Crystal; Symmetry; System; Method; Remark; Ionization energy [eV]
PbSe; -; (110) film, about 15 Å thick, with Cd for the outermost Pb; LAK; -; 4.96
NaAlSi(100) surface; P4/nmm; d_slab = 4.1 Å; DFT-r2SCAN; -; 3.26
Hg5Se2Te3(11-20) surface; R3m; d_slab = 4.5 Å; DFT-PBEsol; -; 5.12
WMo2S3Se3; Cm; sheet, 2 layers; PBE+D3(BJ); doubtful; 4.35
Mg4ZnO5(001) surface; Immm; d_slab = 22.1 Å; HSE06@PBE; -; 5.91
SnO2; -; (110) thin film, ~7 Å thick; HSEsol; -; 8.03
PbZnPF(100) surface; P4/nmm; d_slab = 7.9 Å; DFT-PBE; -; 4.71
β-H2NiO2; -; 2D form, 1L; DFT (LDA); -; 1.96